DFT results

Fe$_{6}$Si$_{6}$H (P3) was studied in r²SCAN, where its shear modulus equals 123 GPa and its Young's modulus equals 311 GPa.
The (01-12) surface of KAu5Ga8 (P-3m1) was studied in r²SCAN, where its surface energy equals 0.6 J/m².
Cu2O (Pn-3m) (temperature: 600, bands: hse06, carriers: holes, doping: 21) was studied in AMSET (r²SCAN's bands fitted to HSE06's, with spin-orbit coupling), where its share of polar phonons in the pure crystal's scattering of holes at 600 K equals 69 %, its rate at which polar phonons scatter holes in the pure crystal at 600 K equals 28.3 per ps, its conductivity with 10²¹ holes per cm³ at 600 K by AMSET equals 1620 S/cm and its Seebeck coefficient with 10²¹ holes per cm³ at 600 K by AMSET equals 151 μV/K.
Within PBEsol, PbSc$_{2}$N (P6$_{3}$/mmc) is found to have a net magnetic moment of 0.0 μB per atom.
Ga$_{2}$Pt$_{2}$O$_{7}$ (P2/m) was studied in r²SCAN, where its volume equals 11 Å³ per atom.
Within HSE06, Ta$_{3}$BiS$_{6}$ (P6$_{3}$22) is found to have a volume of 20 Å³ per atom.
Within r²SCAN, Li16Cu5Al11 (F-43m) is found to have a shear modulus of 43 GPa and a Young's modulus of 102 GPa.
TiCrN$_{2}$ (R$\bar{3}$m) was studied in r²SCAN, where its calculated band gap equals 0.0 eV.
Within r²SCAN+U, Fe$_{4}$Sb$_{2}$O$_{9}$ (Pbam) is found to have a volume of 13 Å³ per atom.
Within r²SCAN+rVV10, VMg$_{2}$BiO$_{6}$ (Pnma) is found to have a net magnetic moment of 0.0 μB per atom.
Within r²SCAN+rVV10, Bi$_{8}$SnSe (R3m) is found to have a net magnetic moment of 0.0 μB per atom.
Within r²SCAN+rVV10, ordered Sn$_{0.5}$Si$_{0.5}$As (R3m) is found to have a bulk modulus of 35 GPa.